Calculated properties

* MoIrCoNi (space group Pmmm): SevenNet-l3i5 (machine-learned potential) average volume per atom 12.8 Å³/atom